Simulation summary

* Ba$_{2}$SrCu$_{6}$Al$_{3}$ in C2/m: r2SCAN meta-GGA max. Γ phonon freq. (computed cell) 317.9 cm^-1, ΔH$_{mix}$ relative to BaCu$_{2}$Al (R$\bar{3}$m) and SrCu$_{2}$Al (R$\bar{3}$m) 3.612 meV atom⁻¹
* Ca$_{2}$In$_{4}$S$_{7}$O in R3m: r2SCAN meta-GGA max. Γ phonon freq. (computed cell) 404.0 cm^-1, ΔH$_{mix}$ relative to CaIn$_{2}$O$_{4}$ (Fd$\bar{3}$m) and CaIn$_{2}$S$_{4}$ (Fd$\bar{3}$m) 47.35 meV atom⁻¹